DFT results

formula & symmetry & theory & result \\
\hline
FeAlO(PO$_4$) & P2$_1$/c & r2SCAN+U & shortest P–O distance 1.53 Å; shortest Al–O distance 1.74 Å; shortest Fe–O distance 2.02 Å \\
KFe2S3 & Cmcm & DFT-r2SCAN & shortest Fe–S distance 2.21 Å; shortest K–S distance 3.44 Å \\
LaAgOTe & P4/nmm & DFT-r2SCAN & shortest La–O distance 2.41 Å; shortest Ag–Te distance 2.90 Å \\
γ-NaFeO$_2$ & - & r2SCAN+U & shortest Fe–O distance 1.87 Å; shortest Na–O distance 2.28 Å \\
HoCu3Fe4O12 & Im-3 & r2SCAN+U & shortest Cu–O distance 1.86 Å; shortest Fe–O distance 1.99 Å; shortest Ho–O distance 2.57 Å \\
NaGeSbO$_5$ & C2/c & DFT-r2SCAN & shortest Ge–O distance 1.75 Å; shortest Sb–O distance 1.94 Å; shortest Na–O distance 2.27 Å \\
FeOF & Pmn21 & r2SCAN+U & shortest Fe–O distance 1.88 Å; shortest Fe–F distance 2.11 Å \\
Rb2MnBr4 & I4/mmm & r2SCAN+U+rVV10 & shortest Mn–Br distance 2.65 Å; shortest Rb–Br distance 3.37 Å \\
BeAs$_2$ & P2$_1$/c & DFT-r2SCAN & shortest Be–As distance 2.22 Å \\
CdSnGeAsP & P1 & DFT-r2SCAN & shortest Ge–P distance 2.44 Å; shortest Ge–As distance 2.48 Å; shortest Sn–P distance 2.58 Å; shortest Cd–P distance 2.60 Å \\
Y4Zr3O12 & P-1 & DFT-r2SCAN & shortest Zr–O distance 2.06 Å; shortest Y–O distance 2.21 Å \\
KLaS2 & R-3m & r2SCAN+rVV10 & shortest La–S distance 2.91 Å; shortest K–S distance 3.23 Å \\
PbZrO$_3$ & Imma & DFT-r2SCAN & shortest Zr–O distance 2.10 Å; shortest Pb–O distance 2.61 Å \\
ThPt2B2C & I4/mmm & DFT-r2SCAN & shortest B–C distance 1.49 Å; shortest Pt–B distance 2.28 Å; shortest Th–C distance 2.71 Å \\
Ca$_2$Ru$_7$O$_{18}$ & P-1 & DFT-r2SCAN & shortest Ru–O distance 1.81 Å; shortest Ca–O distance 2.36 Å \\
Mg2VO4 & I41/amd & r2SCAN+U & shortest V–O distance 1.82 Å; shortest Mg–O distance 2.07 Å \\
AlOF & Pnma & DFT-r2SCAN & shortest Al–O distance 1.74 Å; shortest Al–F distance 1.79 Å \\
CsEuBr$_3$ & Pnma & r2SCAN+rVV10 & shortest Eu–Br distance 2.97 Å; shortest Cs–Br distance 3.62 Å \\
Ba(ClO3)2·H2O & C2/c & DFT-r2SCAN & shortest H–O distance 0.97 Å; shortest Cl–O distance 1.49 Å; shortest Ba–O distance 2.70 Å \\
MgZnTe2 & P-4m2 & r2SCAN+rVV10 & shortest Zn–Te distance 2.66 Å; shortest Mg–Te distance 2.77 Å \\
C$_6$H$_6$Li$_2$O$_6$ & C2/m & r2SCAN+rVV10 & shortest H–O distance 0.98 Å; shortest H–C distance 1.09 Å; shortest C–O distance 1.25 Å; shortest Li–O distance 1.91 Å \\
CuGaSiSe$_4$ & I-4 & DFT-r2SCAN & shortest Si–Se distance 2.29 Å; shortest Cu–Se distance 2.42 Å; shortest Ga–Se distance 2.43 Å \\
ordered Cd$_{0.25}$Zn$_{0.75}$O & P3m1 & DFT-r2SCAN & shortest Zn–O distance 1.94 Å; shortest Cd–O distance 2.14 Å \\
TlSc(SO$_4$)$_2$ & P-3m1 & DFT-r2SCAN & shortest S–O distance 1.45 Å; shortest Sc–O distance 2.07 Å; shortest Tl–O distance 3.13 Å \\
Ni3TeO6 & R3 & r2SCAN+U & shortest Te–O distance 1.92 Å; shortest Ni–O distance 2.02 Å \\
NaGeTaO$_5$ & C2/c & DFT-r2SCAN & shortest Ge–O distance 1.75 Å; shortest Ta–O distance 1.95 Å; shortest Na–O distance 2.32 Å \\
BaMn(CO$_3$)$_2$ & R-3 & r2SCAN+U & shortest C–O distance 1.29 Å; shortest Mn–O distance 2.16 Å; shortest Ba–O distance 2.78 Å \\
BaZr$_4$(PO$_4$)$_6$ & R-3 & DFT-r2SCAN & shortest P–O distance 1.53 Å; shortest Zr–O distance 2.03 Å; shortest Ba–O distance 2.75 Å \\
Sb$_2$Se$_3$ & P2$_1$/m & r2SCAN+rVV10 & shortest Sb–Se distance 2.61 Å \\
double perovskite Ba$_2$DyNbO$_6$ & - & DFT-r2SCAN & shortest Nb–O distance 2.00 Å; shortest Dy–O distance 2.24 Å; shortest Ba–O distance 2.99 Å \\
BaGdCl$_5$ & C2/c & r2SCAN+rVV10 & shortest Gd–Cl distance 2.73 Å; shortest Ba–Cl distance 3.17 Å \\
Sc$_{10}$In$_3$Te$_3$ & P-62m & DFT-r2SCAN & shortest Sc–Te distance 2.87 Å; shortest Sc–In distance 2.88 Å; Sc–Sc nearest-neighbor distance 2.98 Å \\